tetragonal hafnium zirconium niobium nitride Hf₂Zr₂NbN₅ (I4/mmm), -1% biaxial strain in the (110) plane by GGA-PBE -> out-of-plane strain normal to (110) 0.360 %
tetragonal Nb₂ZrCN₂ (I4/mmm), +3% biaxial strain in the (110) plane by GGA-PBEsol -> out-of-plane strain normal to (110) -1.166 %
tetragonal TiRuIrAl intermetallic (P4mm), +1.2% biaxial strain in the (110) plane by GGA-PBEsol -> out-of-plane strain normal to (110) -0.855 %
tetragonal lanthanum yttrium scandium oxide LaYSc₂O₆ (I-42m), +1% biaxial strain in the (110) plane by GGA-PBEsol -> out-of-plane strain normal to (110) -0.813 %
tetragonal ZrTi₂CN₂ (I4/mmm), -4.5% biaxial strain in the (110) plane by r2SCAN meta-GGA -> out-of-plane strain normal to (110) 2.191 %
tetragonal barium niobium titanium oxide Ba₂NbTiO₆ (P4/mmm), +1% biaxial strain in the (110) plane by GGA-PBEsol -> out-of-plane strain normal to (110) -0.668 %
tetragonal rutile SnO₂, +2.4% biaxial strain in the (110) plane by GGA-PBE -> out-of-plane strain normal to (110) -0.820 %
tetragonal sodium lanthanum tin oxide NaLaSn₂O₆ (I-42m), +2% biaxial strain in the (110) plane by GGA-PBEsol -> out-of-plane strain normal to (110) -1.344 %